Formula & Space group & Case & Method & Result \\
\hline
Ru$_{2}$HfVN$_{4}$ & R3m, no. 160 & lattice parameters set to Al$_{2}$HfVN$_{4}$ values & v2-sregTM & DOS near E$_{F}$ (about ±0.2 eV) 0.399 states/eV per atom \\
PtNi$_{3}$Al$_{4}$ & Im$\bar{3}$m, no. 229 & - & PBEsol+SOC & DOS near E$_{F}$ (about ±0.2 eV) 0.399 states/eV per atom \\
PbSi$_{7}$C$_{2}$ & Imm2, no. 44 & - & rMS-RPBEl & DOS near E$_{F}$ (about ±0.2 eV) 0.211 states/eV per atom \\
ordered Hf$_{0.25}$Zr$_{0.25}$Ti$_{0.5}$N & R3m, no. 160 & - & N12 & DOS near E$_{F}$ (about ±0.2 eV) 0.363 states/eV per atom \\
La3RhTe2 & I4/mmm & on the lattice of La3RhSe2 & r2SCAN meta-GGA & DOS near E$_{F}$ (about ±0.2 eV) 0.739 states/eV per atom \\
Cu$_{2}$GeTe$_{3}$ & Imm2, no. 44 & uniaxial [001] strain of +0.5% & DFT (PBEsol) & DOS near E$_{F}$ (about ±0.2 eV) 0.176 states/eV per atom; total energy per atom referenced to zero strain 0.059 meV atom⁻¹; uniaxial tensile stress (negative in compression) 0.189 GPa \\
Ru$_{3}$CuAl$_{6}$ & P3m1, no. 156 & - & DFT (PBEsol) & DOS near E$_{F}$ (about ±0.2 eV) 0.497 states/eV per atom \\
Ta$_{3}$MoCo$_{3}$Al & P$\bar{6}$m2, no. 187 & - & LAK & DOS near E$_{F}$ (about ±0.2 eV) 0.789 states/eV per atom \\
Nb$_{7}$Ti & I4/mmm, no. 139 & - & HSE06 hybrid DFT & DOS near E$_{F}$ (about ±0.2 eV) 1.283 states/eV per atom; elastic stiffness constant C$_{13}$ 137.7 GPa; elastic stiffness constant C$_{33}$ 236.3 GPa; VRH Poisson's ratio 0.431; polycrystalline longitudinal elastic wave velocity v$_{l}$ 4.998 km/s; polycrystalline transverse sound velocity 1.742 km/s \\
FePd$_{6}$Ir & P4/mmm, no. 123 & - & PBEsol+SOC & DOS near E$_{F}$ (about ±0.2 eV) 1.214 states/eV per atom; maximum spin magnetic moment on a single atom 3.226 μB; magnitude of the largest atomic orbital magnetic moment 0.030 μB \\
Fe$_{4}$CoPd$_{2}$Ni & P4/mmm, no. 123 & - & AM05 & DOS near E$_{F}$ (about ±0.2 eV) 0.856 states/eV per atom; spin polarisation in the vicinity of the Fermi level -53.14 %; maximum spin magnetic moment on a single atom 2.677 μB \\
CoNiGeSi & Pm & - & r2SCAN meta-GGA & DOS near E$_{F}$ (about ±0.2 eV) 0.315 states/eV per atom \\